A C atom (in C5O5W; bonded to O and W; C-O 1.15 Å, C-W 1.96 Å) of the adsorbed product of the step W(CO)6 → W(CO)5* + CO on α-cristobalite SiO2(101) with 4.9 single silanols per nm² (coverage 0.61 per nm²) was studied in r2SCAN on r2SCAN+rVV10 geometries (remark: the product may have lower forms), where its Bader charge on C in the ground state equals 0.80 e, its Bader charge on C in the core-hole state, including the charge of the hole equals 0.23 e and its Bader electrons gained by the adsorbate upon core-hole creation (overestimates the charge transfer) equals 0.08.